Calculated properties

PBE gives CaMgHf₂P₄ (space group P4/mmm) (remark: doubtful) a density of states within about 0.4 eV of the Fermi level of 0.242 states/eV per atom.
r2SCAN gives an Ag-for-Cu substitution in NiCuAl$_2$ (space group P4/mmm) (25% Ag) a density of states within about 0.4 eV of the Fermi level of 0.233 states/eV per atom.
revPBE+D3(BJ) gives a neutral Ag-on-Al antisite (next to 4 Ag and 8 Al) in AgAl3 (space group Cmmm) (32-atom cell) a density of states within about 0.4 eV of the Fermi level of 0.357 states/eV per atom.
r2SCAN+SOC predicts that Pt$_5$HgP (space group P4/mmm) has a density of states within about 0.4 eV of the Fermi level of 0.447 states/eV per atom.
PBE gives Fe$_2$CoNiB$_2$ (space group Cm) a density of states within about 0.4 eV of the Fermi level of 0.834 states/eV per atom, a spin polarisation near the Fermi level of -38.60 % and a largest spin moment on one atom of 2.004 μB.
r2SCAN+rVV10 predicts that ferric oxide (space group R-3c) has a density of states within about 0.4 eV of the Fermi level of 0.828 states/eV per atom, a spin polarisation near the Fermi level of -27.11 % and a largest spin moment on one atom of 3.043 μB. When Fe2O3 (hematite, R-3c) is measured, the ordered moment is 4.9 μB (for Fe, bulk).
PBEsol gives a freestanding sheet of PdTa$_2$S$_3$Te$_3$ a density of states within about 0.4 eV of the Fermi level of 0.252 states/eV per atom.
PBE gives PtTe (space group R-3m) a density of states within about 0.4 eV of the Fermi level of 0.483 states/eV per atom.
PBEsol gives an Au-for-Ni substitution in CaMgNi$_4$ (space group F-43m) (1 in 16) a density of states within about 0.4 eV of the Fermi level of 0.874 states/eV per atom.
r2SCAN+rVV10 predicts that V$_2$CrTa$_3$C$_6$ (space group P-6) has a density of states within about 0.4 eV of the Fermi level of 0.471 states/eV per atom and an energy of mixing from VTaC2 and CrTaC2 in the P-6 structure of -25.14 meV/atom.
r2SCAN predicts that L12 AgPt$_3$ (space group Pm-3m) has a density of states within about 0.4 eV of the Fermi level of 0.820 states/eV per atom, a shear modulus (Hill average) of 67.92 GPa, a Young's modulus (Hill average) of 185.0 GPa, an energy of mixing from Pt and Ag in the Fm-3m structure of 4.995 meV/atom, a Poisson's ratio (Hill average) of 0.362 and a longitudinal speed of sound in a polycrystal of 4.134 km/s.
vdW-DF-cx predicts that SrCa5 (space group C2/m) has a density of states within about 0.4 eV of the Fermi level of 1.112 states/eV per atom.
r2SCAN gives a F-for-O substitution in corundum vanadium sesquioxide (space group R-3c) (1 in 24) a density of states within about 0.4 eV of the Fermi level of 0.445 states/eV per atom, a spin polarisation near the Fermi level of 98.98 %, a net spin moment of the cell of 33 μB and a largest spin moment on one atom of 1.639 μB.
RPBE gives an In-for-Si substitution in TaSiC$_2$ (space group P6$_3$mc) (1 in 8) a density of states within about 0.4 eV of the Fermi level of 0.301 states/eV per atom.
optB86b-vdW predicts that a P-for-C substitution (next to 6 Zr) in Zr$_4$Nb$_2$C$_3$N$_3$ (space group P-3m1) (16.7% P) has a density of states within about 0.4 eV of the Fermi level of 0.321 states/eV per atom.
rev-vdW-DF2 predicts that an As-for-Ge substitution in YCo$_2$Ge$_2$ (space group I4/mmm) (1 in 10) (remark: doubtful: the average over energy may be far from the value at the Fermi level itself, and can even change the other way) has a density of states within about 0.4 eV of the Fermi level of 0.675 states/eV per atom.
rev-vdW-DF2 gives a C-for-B substitution in YRu$_3$B$_2$ (space group P6/mmm) (25% C) a density of states within about 0.4 eV of the Fermi level of 0.615 states/eV per atom.
r2SCAN predicts that a neutral O interstitial defect in TiRhCu$_2$Al$_8$ (space group P422) (24-atom cell) has a density of states within about 0.4 eV of the Fermi level of 0.388 states/eV per atom.
r2SCAN+rVV10 gives WSiC$_2$ (space group P3m1) a density of states within about 0.4 eV of the Fermi level of 0.325 states/eV per atom.
PBE predicts that a Cd-for-Al substitution (next to 6 Al, 2 Ir and 6 Pt) in IrPt$_2$NiAl$_4$ (space group Pmm2) (25% Cd) has a density of states within about 0.4 eV of the Fermi level of 0.351 states/eV per atom.
TPSS gives Nb substituting for Ti (14-fold site) in Ti2GeSi3 (space group P2/c) (25% Nb) a density of states within about 0.4 eV of the Fermi level of 0.295 states/eV per atom.
r2SCAN gives PdNiGaAs (space group Pmn2$_1$) a density of states within about 0.4 eV of the Fermi level of 0.332 states/eV per atom.
r2SCAN predicts that neutral antisite Hf on the Ti sublattice in Ti$_2$HfCN$_2$ (space group I4/mmm) (30-atom cell) has a density of states within about 0.4 eV of the Fermi level of 0.333 states/eV per atom.
r2SCAN gives a neutral H interstitial in TaWMoSi6 (space group Cm) (27-atom cell) a density of states within about 0.4 eV of the Fermi level of 0.183 states/eV per atom.
LAK gives a Se-for-P substitution (next to 6 Os and 3 Zr) in ZrOsP (space group P31m) (1 in 9) (remark: doubtful: the average over energy may be far from the value at the Fermi level itself, and can even change the other way) a density of states within about 0.4 eV of the Fermi level of 0.411 states/eV per atom.
PW91 gives Li$_2$AgAl (space group F-43m) a density of states within about 0.4 eV of the Fermi level of 0.342 states/eV per atom.
r2SCAN gives W$_3$Mo$_5$N$_8$ (space group Cm) a density of states within about 0.4 eV of the Fermi level of 0.375 states/eV per atom.
r2SCAN gives a (10-10) slab of tungsten mononitride (space group P6$_3$mc) (5.0 Å film) (remark: doubtful: the cells may differ in a second way, such as a distortion that only some of them made, so their differences needn't come from the stated change) a density of states within about 0.4 eV of the Fermi level of 0.731 states/eV per atom.
optB86b-vdW predicts that a Hf-for-Nb substitution (site 1 of 2) in Ta$_2$Nb$_2$AsP$_3$ (space group C2) (25% Hf) (remark: doubtful) has a density of states within about 0.4 eV of the Fermi level of 0.315 states/eV per atom.
r2SCAN gives an Au-for-Ru substitution in zirconium ruthenium phosphide (space group P31m) (1 in 9) a density of states within about 0.4 eV of the Fermi level of 0.479 states/eV per atom.
LDA predicts that a Ga-for-Al substitution in ruthenium aluminide (space group P4/mmm) (under +3% of biaxial strain in the (001) plane, 6.25% Ga) has a density of states within about 0.4 eV of the Fermi level of 0.755 states/eV per atom.
PBEsol predicts that NiAg2Cu2Al5 (space group Cm) has a density of states within about 0.4 eV of the Fermi level of 0.246 states/eV per atom.